Relaxed structures from a DFT study of Al on Si's site next to N on O's site in Si2N2O (Cmc21)

They can include metastable forms, forms that only their symmetry keeps from distorting, and reference structures, such as a clean host or a free molecule. Many lattices were held, and may come from another functional. Learned potentials proposed many of the starting structures, and made any amorphous part.

A supercell with the defect (1 Al, 65 N, 31 O and 63 Si atoms, net moment 2 μB), relaxed in HSE06:
160
Lattice="4.4423 8.2515 -9.7118 -4.4423 -8.2515 -9.7118 -13.327 -2.7505 0" pbc="T T T"
N -1.954 -0.762 -18.636
Si -11.749 -3.578 -16.98
Si -10.419 -0.82 -16.964
Si -7.29 -0.823 -16.989
Si -1.588 -0.837 -16.994
O -13.322 -3.871 -16.755
O -8.858 -1.163 -16.72
N -11.372 -2.06 -16.246
N -6.367 -2.064 -16.24
N -2.481 -2.094 -16.222
N -6.951 0.691 -16.242
N -1.96 0.686 -16.246
Si -10.46 -4.669 -14.567
Si -7.319 -4.661 -14.581
Si -11.762 -1.919 -14.57
Si -6.006 -1.924 -14.564
Si -2.865 -1.931 -14.561
Si -10.457 0.827 -14.561
Si -7.313 0.828 -14.567
Si -1.583 0.831 -14.576
O -8.891 -4.332 -14.335
O -4.436 -1.609 -14.313
O -8.885 1.143 -14.318
O -0.007 1.153 -14.341
N -10.838 -6.175 -13.816
N -11.392 -3.429 -13.819
N -6.39 -3.43 -13.812
N -2.49 -3.438 -13.805
N -10.832 -0.685 -13.816
N -6.93 -0.678 -13.814
N -1.952 -0.677 -13.813
N -6.395 2.073 -13.812
N -2.495 2.074 -13.805
Si -7.314 -6.317 -12.172
Si -10.461 -6.318 -12.144
Si -11.768 -3.578 -12.146
Si -6.018 -3.584 -12.136
Si -2.871 -3.583 -12.137
Si -10.456 -0.839 -12.143
Si -7.309 -0.834 -12.143
Si -1.584 -0.825 -12.143
Si -6.018 1.913 -12.145
Si -2.87 1.923 -12.137
Si -1.564 4.673 -12.134
Si 1.581 4.668 -12.141
O -8.891 -6.612 -11.914
O -13.339 -3.893 -11.904
O -4.441 -3.912 -11.896
O -8.882 -1.161 -11.91
O -4.445 1.606 -11.895
O 0.007 4.347 -11.897
N -15.26 -7.573 -11.381
N -11.353 -7.573 -11.38
N -10.866 -4.825 -11.385
N -6.945 -4.815 -11.381
N -11.384 -2.076 -11.387
N -6.379 -2.068 -11.385
N -2.497 -2.075 -11.384
N -10.828 0.667 -11.389
N -6.941 0.675 -11.385
N -1.959 0.676 -11.381
N -6.394 3.42 -11.382
N -2.487 3.429 -11.382
N 1.966 6.168 -11.389
Si -15.968 -10.194 -9.715
Si -14.849 -7.39 -9.72
Si -11.713 -7.412 -9.709
Al -6.199 -7.413 -9.72
Si -10.473 -4.651 -9.719
Si -7.363 -4.631 -9.709
Si -11.764 -1.928 -9.715
Si -6.013 -1.919 -9.711
Si -2.866 -1.923 -9.713
Si -10.461 0.805 -9.714
Si -7.319 0.82 -9.714
Si -1.575 0.827 -9.712
Si -5.996 3.542 -9.718
Si -2.856 3.576 -9.711
Si -1.564 6.328 -9.711
Si 1.586 6.292 -9.709
O -13.284 -7.054 -9.485
N -4.352 -7.111 -9.519
O -8.926 -4.219 -9.532
O -4.437 -1.607 -9.466
O -8.89 1.142 -9.471
O -0.006 1.166 -9.481
O -4.433 3.89 -9.481
O 0.008 6.631 -9.485
N -11.37 -8.927 -8.952
N -10.782 -6.174 -8.952
N -11.428 -3.441 -8.957
N -6.402 -3.413 -8.952
N -2.482 -3.437 -8.962
N -10.819 -0.706 -8.96
N -6.935 -0.678 -8.954
N -1.942 -0.683 -8.958
N -6.393 2.059 -8.954
N -2.496 2.069 -8.956
N -1.946 4.824 -8.954
N 1.921 4.771 -8.962
N -15.168 -8.915 -8.946
N -7.075 -6.093 -8.902
N -6.881 4.811 -8.94
Si -10.456 -6.317 -7.267
Si -7.347 -6.299 -7.252
Si -11.773 -3.578 -7.281
Si -6.021 -3.58 -7.284
Si -2.871 -3.583 -7.291
Si -10.453 -0.84 -7.286
Si -7.307 -0.833 -7.282
Si -1.583 -0.827 -7.282
Si -6.017 1.917 -7.28
Si -2.871 1.928 -7.284
Si -1.566 4.676 -7.284
Si 1.573 4.66 -7.284
O -4.442 -3.921 -7.069
O -13.341 -3.903 -7.022
O -8.88 -1.158 -7.038
O -4.444 1.605 -7.045
O 0 4.343 -7.031
O -8.905 -6.641 -6.933
N -15.264 -7.566 -6.527
N -10.842 -4.81 -6.524
N -6.938 -4.801 -6.495
N -11.386 -2.072 -6.529
N -6.375 -2.066 -6.526
N -2.512 -2.075 -6.542
N -10.828 0.668 -6.531
N -6.94 0.679 -6.528
N -1.95 0.684 -6.535
N -6.392 3.427 -6.527
N -2.506 3.444 -6.541
Si -10.458 -4.669 -4.855
Si -11.763 -1.922 -4.859
Si -6.006 -1.921 -4.854
Si -2.866 -1.931 -4.866
Si -10.456 0.828 -4.863
Si -7.309 0.828 -4.856
Si -1.579 0.827 -4.86
Si -7.313 -4.661 -4.835
O -8.889 -4.346 -4.594
O -4.435 -1.605 -4.61
O -8.884 1.14 -4.613
O -0.004 1.159 -4.617
N -11.383 -3.427 -4.1
N -6.389 -3.421 -4.087
N -2.5 -3.439 -4.106
N -10.832 -0.681 -4.106
N -6.922 -0.674 -4.1
N -1.921 -0.704 -4.137
N -2.513 2.08 -4.136
Si -10.424 -0.811 -2.451
Si -1.577 -0.824 -2.451
Si -11.751 -3.591 -2.434
Si -7.283 -0.823 -2.428
O -13.321 -3.875 -2.186
O -8.861 -1.131 -2.194
N -1.964 0.683 -1.783
N -11.301 -2.087 -1.677
N -6.384 -2.072 -1.668
